- ScF3(100) slab at its fivefold-coordinated site, top Sc atom (originally bonded to 5 F) carrying 2 Me2amd (the surface has 2 F fewer; Me2amd = N,N'-dimethylacetamidinate), simulation cell with a 1.62 nm² cross-section parallel to the surface: r2SCAN+rVV10 (remark: a state may be metastable; crowded by its periodic images) Bader atomic charge of Sc 2.25 e, total Bader charge of the ligands -1.20 e, outward displacement of the Sc atom 0.42 Å, shortest Sc–surface bond length 2.05 Å, number of unbroken bonds between the Sc atom and the surface 5